First-principles data

* half-Heusler LiAlGe: r2SCAN meta-GGA calculated bandgap energy 0.30 eV
* TiFeAs (P-62m): r2SCAN meta-GGA V/N 13.9 A^3/atom
* lanthanum tungsten nitride (R3c): r2SCAN meta-GGA total magnetic moment per atom 0.00 μ_B/atom
* Ca3Ni2H9 (P-3m1): r2SCAN meta-GGA first-step weight loss due to H2 release 0.41 %
* D023 MnPd3 (I4/mmm): r2SCAN meta-GGA formation energy -0.37 eV per atom
* Th5AsS4 (Immm): r2SCAN meta-GGA total magnetic moment per atom 0.00 μ_B/atom
* SiAsS (C2/m): HSE06 hybrid DFT calculated bandgap energy 1.89 eV
* TlTb4Te3 (P2/c): r²SCAN+rVV10 crystal density 8.60 g/cc, E_hull (compound itself excluded from the hull) 7 meV atom⁻¹, Fermi-level density of states 0.31 per eV per atom
* Co2Al (P4/mmm): r2SCAN meta-GGA shear modulus 110.5 GPa, tensile modulus 276 GPa
* chalcopyrite cadmium silicon arsenide: HSE06+D3 formation energy -0.15 eV per atom; vs expt.: formation enthalpy = -74.5 kJ/mol
* VMnP (Pnma): PBEsol+DMFT at 600 K with a fixed double counting magnetic-ion PDOS normalized to the total DOS at the poorer DMFT gap edge (0 when the gap is absent or determined by a wide band) 0.00 %
* Fe5Ge2(111) surface (C2/m): r²SCAN+rVV10 surface energy γ 1.80 J/m^2